Simulation summary

We ran r²SCAN+U on HfNiCuO4 (P4/nmm, No. 129) and found that its formation energy per atom is -2.02 eV atom⁻¹.
When Hf2InFeO6 (P2_1/c, No. 14) is calculated with r²SCAN+U, the formation energy per atom is -2.89 eV atom⁻¹.
We ran r²SCAN+U on Fe2O5As (Pnma, No. 62) and found that its formation energy per atom is -1.57 eV atom⁻¹.
We ran PBEsol on CoZn (Pnma) and found that its formation energy per atom is 0.01 eV atom⁻¹.
When Al2SeF4 (P2_1, No. 4) is calculated with r²SCAN+rVV10, the formation energy per atom is -3.16 eV atom⁻¹.
When PdNi7Co4H (P4/mmm, No. 123) is calculated with r2SCAN, the formation energy per atom is 0.03 eV atom⁻¹.
When Cu2KCl4F (P-1, No. 2) is calculated with r²SCAN+rVV10, the formation energy per atom is -1.38 eV atom⁻¹.
We ran r2SCAN on Mn9Nb6Zr2Si2 (P-6m2, No. 187) and found that its formation energy per atom is -0.22 eV atom⁻¹.
We ran r2SCAN on Ga2Ni3As (Pmn2_1, No. 31) and found that its formation energy per atom is -0.33 eV atom⁻¹.
We ran r²SCAN+rVV10 on Ta3SiBi2 (P1, No. 1) (spin-paired calculation) and found that its formation energy per atom is -0.23 eV atom⁻¹.
We ran r2SCAN on RuCu2O4 (P-1, No. 2) and found that its formation energy per atom is -0.90 eV atom⁻¹.
We ran r2SCAN on P3N5 (P2_1/c, No. 14) and found that its formation energy per atom is -0.40 eV atom⁻¹. When P3N5 (phase not stated) is measured, the formation enthalpy is -71.4 kcal/mol (relative to white phosphorus).
When SnZr2O6 (P2_1/c, No. 14) is calculated with r²SCAN+rVV10, the formation energy per atom is -3.16 eV atom⁻¹.
We ran r²SCAN+rVV10 on CuAl2SbO6 (P1) and found that its formation energy per atom is -2.29 eV atom⁻¹.
We ran r2SCAN on Fe6C (P-3m1) and found that its formation energy per atom is 0.16 eV atom⁻¹.
When MnCa3C (Pmmm, No. 47) is calculated with r2SCAN, the formation energy per atom is -0.01 eV atom⁻¹.
We ran r2SCAN on IrCu2Ag (P4/nmm) and found that its formation energy per atom is 0.05 eV atom⁻¹.
When Sr6Ge (C2/m, No. 12) is calculated with r2SCAN, the formation energy per atom is -0.26 eV atom⁻¹.
We ran r2SCAN on Fe2MnVTa2Sb3 (P3m1, No. 156) and found that its formation energy per atom is -0.14 eV atom⁻¹.
We ran r2SCAN on GaCu3O6 (P-3m1, No. 164) and found that its formation energy per atom is -0.85 eV atom⁻¹.
When Nb2TaO5 (R-3m, No. 166) is calculated with r2SCAN, the formation energy per atom is -2.35 eV atom⁻¹.
When Mn3BaS4 (Pa-3, No. 205) is calculated with r2SCAN, the formation energy per atom is -1.38 eV atom⁻¹.
When Fe2VO4 (P21/m) is calculated with r²SCAN+U, the formation energy per atom is -1.89 eV atom⁻¹.
We ran r²SCAN+rVV10 on MgSO3·5H2O (P1, No. 1) and found that its formation energy per atom is -1.32 eV atom⁻¹.
When BaO (P4_2/mnm, No. 136) is calculated with r2SCAN, the formation energy per atom is -2.66 eV atom⁻¹. In the lab, BaO (Fm-3m) shows a formation enthalpy of -554 kJ/mol, or -2.87 eV/atom (298 K).
When PbCdPt4Th4 (P4/m, No. 83) is calculated with r2SCAN, the formation energy per atom is -1.13 eV atom⁻¹.
We ran r2SCAN on WAl2N4 (P4_122, No. 91) and found that its formation energy per atom is -0.94 eV atom⁻¹.
We ran r2SCAN on Na3Os2Sb5 (Pc) and found that its formation energy per atom is -0.20 eV atom⁻¹.
We ran r2SCAN on Ta2CaO6 (Pmc2_1, No. 26) and found that its formation energy per atom is -3.26 eV atom⁻¹.
When PtSrAs2O5 (P2_1/c, No. 14) is calculated with r2SCAN, the formation energy per atom is -1.71 eV atom⁻¹.
We ran r2SCAN on VO (P63/mmc) and found that its formation energy per atom is -2.20 eV atom⁻¹. Measurements on VO (Fm-3m) find a formation enthalpy of -431 kJ/mol, or -2.23 eV/atom (298 K).
When Pd3ScGe (P2_1/m, No. 11) is calculated with r2SCAN, the formation energy per atom is -0.72 eV atom⁻¹.